Calculated properties

Zn₃HgBeTe₅ (Imm2) | PET-OMAD-S (machine-learned potential) | bulk modulus B 49 GPa
AlAuNi₂ (F4̄3m) | LDA | DOS within ~0.2 eV of E_F 0.569 states/eV per atom | mean magnitude of the group velocity on the Fermi surface 5.619 10⁵ m/s
ScCr2AlO6 (R3), +1.6% uniaxial strain along [0001] | HSE06 | calculated bandgap 4.40 eV
YAgS₂ (R3m) | PBEsol | calculated smallest valence-to-conduction band gap at the same k-point 2.194 eV